Calculated properties

Formula & Symmetry & System & Method & Remark & Result \\
\hline
tetragonal Nb-Ir-Al compound NbIr4Al5 & P4/mmm & - & MS-B86bl & doubtful: it includes the strain energy of another functional's geometry & E_form -0.9 eV per atom \\
BaMg2AuSi & I4mm & (100) surface, 6.8 Å film & HSEsol & doubtful & DOS within ~0.2 eV of EF 0.451 states/eV per atom \\